LC-ωPBE-D3(BJ)/SMD//B3LYP-D4 run on the aqueous cleavage of the Si-N bond of Si(NHSiH3)(NH2)2-NH2 (a cluster model of silicon nitride) by OH⁻ with N(CH3)4⁺, 3 further explicit waters, etchant at 1 mol/L, its parts already together, associative path (remark: this method missed its lab check; the change with temperature is unreliable; ωB97M-V's Si-N barriers are far below those from measured etch rates) finished: log10 k (Eyring, per bond, k in s⁻¹, 80 °C, 1 M preassociated etchant) = 1.0
r²SCAN run on In-Ga-O in the amorphous phase (In:Ga at. ratio 3:1), O atom (neighbours Ga at 1.93 Å (which has 6 O), Ga at 1.98 Å (5 O), In at 2.24 Å (6 O), In at 2.27 Å (6 O)), defect-free, quenched sample 8 (remark: not checked against measurements; a learned potential made the glass) finished: initial-state oxygen 1s core-electron binding energy minus its mean value in the film without defects = -0.33 eV
r2SCAN with HSE06 band edges run on wurtzite indium mononitride [P63mc, #186], In-site Pt (PtIn) (remark: an unsure finite-size correction; spin-orbit coupling matters here, and is left out; less sure for a partly filled d or f shell; a lower state may be missing; this method missed its lab check) finished: charge-state transition level (+2/+3) referenced to the VBM = 0.39 eV, charge-state transition level (+2/+3) under the CBM = 0.29 eV
RPBE//rev-vdW-DF2 run on reaction Al(dmap)I2* → Al(dmap)I* + I* on Al/Cu-terminated η2-CuAl(001) (axes b < c < a), dmap: 1-dimethylamino-2-propoxide (remark: this method puts whole depositions too far uphill) finished: reaction energy at infinite separation of the adsorbed species = -0.34 eV
PBEsol on HSE06 geometries run on antiferrodistortive strontium titanium trioxide, Ti-site Sc next to Sr-site Na (ScTi–NaSr), charge -1, spin 1/2, about C1 symmetry, nucleus: O with 2 Ti at 2.05 to 2.07 Å, 1 Na at 2.74 Å and 2 Sr at 2.74 to 2.81 Å, with the most spin (remark: this charge is never the stable one; some of the distortion may be the host's own) finished: isotropic hyperfine parameter a for ¹⁷O = -17.9 MHz, anisotropic part b of the ¹⁷O hyperfine interaction (A∥ = a_iso + 2b) = -66.9 MHz, ¹⁷O C_Q = -6.61 MHz, Voronoi atomic spin population ρ = 0.453 electrons
r²SCAN run on vanadium aluminium carbide (V2AlC) [P63/mmc, #194], (0001) facet, MAX-phase structure, 26.2 Å slab, relaxed in the 1×1 cell, cut between atomic planes 2.15 Å apart, with V outermost on one side and Al on the other, on the side cut with V outermost, for the C atom 1.06 Å below the outermost atom (remark: r2SCAN probably overstates the clean faces' magnetism) finished: z − z_bulk (z along the outward surface normal) = 0.02 Å, in-plane displacement from the bulk position = 0.00 Å, q_Bader = -1.82 e, d_min(C-V) = 1.974 Å, magnetic moment on the atom = 0.03 Bohr magnetons
r²SCAN run on MgZn7Se8 [F-43m], Si on Se's site, an ordered alloy, on the 16e site with 4 Zn neighbours at a mean 2.47 Å (remark: the spin is unsure) finished: number of unpaired electrons (q = +4) = 0.0, number of unpaired electrons (q = +2) = 0.0, number of unpaired electrons (q = 0) = 2, number of unpaired electrons (q = -1) = 1, number of unpaired electrons (q = -2) = 0.0, Si site-projected magnetic moment inside the PAW augmentation sphere, defect charge 0 = 0.35 Bohr magnetons
PBEsol on HSE06 geometries run on bixbyite diindium trioxide, O-site Se (SeO), charge +1, spin 1/2, about C1 symmetry, nucleus: O with 4 In at 2.17 to 2.26 Å, 3.31 Å from the atom with the most spin (remark: this charge is never the stable one) finished: isotropic hyperfine parameter a for ¹⁷O = -14.6 MHz, anisotropic part b of the ¹⁷O hyperfine interaction (A∥ = a_iso + 2b) = -6.55 MHz, ¹⁷O C_Q = 2.14 MHz, Voronoi atomic spin population ρ = 0.043 electrons
HISS run on oxygen vacancy with incorporated sulfur near the interface of amorphous SiO2 on amorphous InGaZnO4, model 2, 0.4 Å into the amorphous SiO2 from interface 1 (remark: one site in one model; includes a wider rearrangement of the stack; the defect moves or rebonds away from this site; not checked against measurements) finished: energy released on binding a free S atom, with the defect in charge state +2 both before and after = 3.44 eV, binding energy E_b referenced to an isolated S atom, positive for a bound state, for the Fermi level at the valence band maximum of amorphous InGaZnO4 = 4.91 eV
HSE run on alpha-quartz silicon(IV) oxide [P3221, #154], interstitial Cu atom next to Si-site Ga (Cu_i–Ga_Si), charge -1, spin 1/2, about C1 symmetry, nucleus: Cu with 2 O at 1.96 to 2.29 Å and 1 Si at 2.34 Å, part of the defect and with the most spin (remark: this charge is never the stable one) finished: Voronoi atomic spin population ρ = 0.351 electrons, s-orbital spin population in the atom's PAW sphere = 0.118 electrons, site-projected net spin of p character (PAW sphere) = 0.027 electrons
r2SCAN+rVV10 run on bare GaN(11-20), reaction C3H8(g) → CH(CH3)2* + H* (dissociative adsorption; CH(CH3)2 goes to the Ga atom and H to the N atom) at two bonded surface atoms (bare Ga and bare N), 1.14 nm² cell (remark: charges from the smooth valence density) finished: TS Bader charge summed over the atoms from the gas = -0.01 e, combined Bader charge of the gas-phase-derived atoms in the adsorbed product state = 0.05 e
r²SCAN run on Ga-Zn-O in the amorphous phase (Ga:Zn at. ratio 1:5), H atom (neighbours Zn at 1.66 Å (which has 3 O), Zn at 1.68 Å (4 O); nearest O at 2.61 and 2.78 Å) at interstitial H (charge -1; as H on metal; nearest metals Zn at 1.7 Å, Zn at 1.7 Å, Ga at 2.9 Å, Zn at 3.2 Å and Zn at 3.2 Å) (remark: such values missed their lab check, which had only other elements; a learned potential made the glass; usually not the lowest form at this charge) finished: C_Q (e²qQ/h) of ²H = -0.041 MHz, asymmetry η_Q of the quadrupole coupling tensor = 0.75
LAK on r2SCAN geometries run on amorphous In-Zn oxide (In:Zn = 1:3), O atom (bonded to 3 In and 1 Zn; 2.85 Å from the defect) at an O vacancy (charge +2; the missing O was bonded to 1 In and 3 Zn; nearest metals Zn at 2.3 Å, In at 2.3 Å, Zn at 2.6 Å, Zn at 2.7 Å and Zn at 2.7 Å) (remark: such values missed their lab check; a learned potential made the glass) finished: ¹⁷O QCC (C_Q) = 3.20 MHz
ωB97M(2) with measured sublimation enthalpies run on reaction Ir(hfac)(CO)2(g) + O2(g) → Ir(s) + CF3CHO(g) + 3/2 CF2O(g) + 7/2 CO(g), hfac: hexafluoroacetylacetonate (remark: the same calculation in ωB97M-V missed its lab check) finished: reaction enthalpy ΔH at T = 298 K = -1.27 eV
PBEsol ΔSCF on r2SCAN+rVV10 geometries run on amorphous HfO2 with a surface OH density of 6.7 nm⁻², Zn atom (in C2H5Zn; bonded to C, and to 2 O of the surface) of the adsorbed product of the step O-H* + ZnEt2 → O-ZnEt* + C2H6, coverage 0.84 per nm² (remark: its lab check passed, but had no case like this; one small patch, and a learned potential made the glass; its calibration, in a metal, may not carry over; the product may have lower forms) finished: Zn 2p3/2 BE (vs. E_vac of the adsorbate-free surface, one-point calibration to experiment) = 1026.35 eV
ωB97X-D3(BJ) run on gas-phase protolysis Ti(N(CH3)2)2Cl2 + HCOOH → Ti(N(CH3)2)(HCOO)Cl2 + HN(CH3)2 finished: r_Ti–O (new bond in product 1) = 2.10 Å, Mayer's bond order for the new titanium-oxygen bond in the first-listed product = 1.11, Hirshfeld charge of Ti in the first product = 0.48 e, r(H–N) for the bond formed in the second product = 1.01 Å, MBO of the newly formed H–N bond in product 2 = 0.98
r2SCAN+rVV10 run on polar orthorhombic (Pca21) HfO2 with In on 6.25% of the cation sites and compensating vacancies on 1.56% of the O sites, (001) film at 0% biaxial strain, one quasi-random Hf30In2O63 cell, uniform polarization reversal through the tetragonal structure finished: average volume per cation in the transition-state structure = 33.29 Å³, calculated energy band gap (at the transition state) = 4.06 eV
r2SCAN+rVV10 run on clean GaSb (110), reaction Zn(C2H5)2(g) → ZnC2H5* + C2H5* (dissociative adsorption; ZnC2H5 goes to the Sb atom and C2H5 to the Ga atom) at two bonded surface atoms (bare Ga and bare Sb), 1.58 nm² cell finished: ZPE correction to the activation barrier, relative to the adsorbed state = 0.00 eV, ZPE correction to the transition state energy, referenced to the separated reactants = -0.01 eV, zero-point energy correction to the adsorption energy before reaction = -0.01 eV, zero-point vibrational energy (ZPVE) correction to the reaction energy of the product relative to the separated reactants = 0.02 eV
r2SCAN ΔSCF run on In-Ga-O in the amorphous phase (In:Ga at. ratio 2:1), Ga atom (with a share of the trapped electrons; neighbours O at 1.96, 2.00, 2.02 and 2.02 Å; nearest metal In at 2.77 Å; 1.91 Å from the defect) at an O vacancy holding one H (charge -1; as H on metal; the missing O was bonded to 1 In and 2 Ga; nearest metals In at 1.7 Å, Ga at 1.9 Å, Ga at 2.4 Å, In at 3.2 Å and Ga at 3.4 Å) (remark: not checked against measurements; a learned potential made the glass; it may ionize in a larger cell; metals trap two of the electrons, and in HSE06 such forms are almost never as stable as charge +1; without the cell's charged background, about 0.2 eV higher per unit of positive charge) finished: core-electron binding energy shift ΔCEBE of Ga 2p from the Ga mean in the defect-free film = -0.81 eV
RPBE run on O interstitial at the coincidence-site interface between Si-terminated CoSi2(111) and N-terminated WC-type TaN(0001), one solute atom per 0.86 nm², matched at 7:12 surface cells, rotated by 10.9°, TaN strained by -2.2% and -2.2% (remark: not checked against measurements; an idealized interface, with no sites tried inside the TaN; a lower structure may exist; the clean interface may be only metastable) finished: minimum segregation energy over all sites, referenced to an interstitial site in bulk CoSi2 (negative = attractive) = -1.58 eV
DD-PBE0 on HSE06 geometries run on wurtzite AlN [P63mc], Li on Al's site next to Sc on Al's site, charge +1, spin 3/2, about Cs symmetry, nucleus: Al with 4 N at 1.85 to 1.91 Å, 1.91 Å from the atom with the most spin, mean of 2 alike (remark: the isotropic part lacks core polarization) finished: ²⁷Al Fermi contact coupling A_iso = -8.75 MHz, ²⁷Al anisotropic hyperfine constant b (A∥ = a + 2b) = 0.44 MHz
LDA run on cation–anion codoped Pca2₁ HfO2 (Al on 6.25% of cation sites, H on 3.12% of anion sites), stress-free, one quasi-random Hf30Al2O62H2 cell (remark: not checked against measurements) finished: a-axis length = 5.179 Å, b-axis lattice constant = 4.950 Å, lattice parameter c = 4.960 Å
r2SCAN+rVV10 on r2SCAN geometries run on excess Co atom in non-crystalline Zn2SiO4, mean over cells' lowest sites (remark: not checked against measurements; a learned potential made the glass; charge or spin leaves the guest in some cells) finished: charge-state transition level (0/+2) referenced to the VBM = 2.25 eV
r2SCAN+rVV10 run on polar orthorhombic (Pca21) Hf0.5Zr0.5O2 with Ba on 6.25% of the cation sites and compensating vacancies on 3.12% of the O sites, clamped to the polar phase's (001) plane at -2% biaxial strain, in its own lowest orientation, one quasi-random Hf15Zr15Ba2O62 cell finished: mean Ba charge state from Bader partitioning, positive for electron loss = 1.53 e, mean Hf charge state from Bader partitioning, positive for electron loss = 2.72 e, mean Zr charge state from Bader partitioning, positive for electron loss = 2.67 e, mean O charge state from Bader partitioning, positive for electron loss = -1.35 e
r2SCAN on HSE06 geometries run on h-BN [P63/mmc], C on N's site next to Si on B's site, at the measured lattice, charge +1, spin 1/2, about Cs symmetry, nucleus: B with 3 N at 1.44 to 1.46 Å, 2.79 Å from the atom with the most spin finished: C_Q(¹¹B) = 3.78 MHz, Voronoi atomic spin population ρ = 0.008 electrons
PBEsol on r2SCAN+rVV10 geometries run on free-standing HfO2 slab (parent phase: polar orthorhombic Pca21, orientation: (010), cation layers: 6), polar axis c, 2×1 cell, bare, doped with 1 La for Hf and 1 interstitial H per 53 Å² cell, dopants in the outermost cation layer at the face with the higher vacuum level before doping (remark: the same calculation in r2SCAN+rVV10 missed its lab check) finished: E_seg vs. slab center (negative favors segregation) = -1.754 eV per La
HSE06-D3(BJ)//r2SCAN+rVV10 run on H-terminated Si(100)-(2×1) (one H per dimer atom), etch step (*Si)2(*SiH)Si• + ClF3(g) → (*Si)2(*SiH)SiF + ClF2(g) (the dangling bond taking F from ClF3), 1.18 nm² cell (remark: a structure isn't fully relaxed; its k-points omit Γ, so the gap may be too wide) finished: calculated post-step slab gap (thin slab, incl. surface states, free of gaseous products) = 2.09 eV, vacuum-aligned highest occupied level of the product slab, free of gaseous products = -5.70 eV, slab LUMO energy vs. vacuum after reaction, with any gas-phase product removed = -3.62 eV
r²SCAN run on diffusion of the pair of substitutional Sn and a vacancy on Si sites along the (112)[1-10] symmetric tilt grain boundary in C11b MoSi2 (remark: not checked against measurements) finished: E_segr vs the same defect in bulk MoSi2 (<0 = bound) = -3.18 eV
r2SCAN+rVV10 run on S-substituted bixbyite Y2O3(111) (3.1 O per nm² replaced by S, starting from the bare surface), 1.94 nm² cell finished: number of broken back bonds per cell = 0
harmonic transition-state theory on rev-vdW-DF2 run on AlH(CH3)2* → AlH(CH3)* + CH3* on Cl-precovered, Al-terminated Al3Ti(110) (10.0 Cl/nm²), 1.4 nm² cell (remark: this method missed its lab check on clean surfaces' barriers; the surface itself rearranges; the layer rearranges into a lower form than its reference; an adsorbed state may be short-lived; the layer has a lower arrangement that the search missed; may include a further rebuilding of the surface; only an estimate, as no saddle converged) finished: lg(k_rev/s⁻¹) at 300 °C, site-normalised, unit coverages = 10.0
LDA run on 8-formula-unit SrHfO3 perovskite supercell with 1 Ge substituted for Hf, stress-free, space group P-1, pseudocubic axes a ≤ b ≤ c (remark: the same calculation in r2SCAN+rVV10 missed its lab check; functionals give different space groups) finished: soft-mode frequency ω_s in the a direction = 209 1/cm, soft phonon frequency for polarization along b = 253 1/cm, frequency of the soft mode polarized along c = 206 1/cm, fraction of the a-axis ionic permittivity due to the soft mode = 0.13, fraction of the b-axis ionic permittivity due to the soft mode = 0.11, fraction of the c-axis ionic permittivity due to the soft mode = 0.10
r2SCAN on HSE06 geometries run on HfSiO4 [I41/amd], F on O's site next to F on O's site, charge +1, spin 1/2, about C2 symmetry, nucleus: Hf with 8 O at 2.11 to 2.31 Å, 5.52 Å from the atom with the most spin, mean of 2 alike (remark: this charge is never the stable one) finished: Voronoi atomic spin population ρ = 0.001 electrons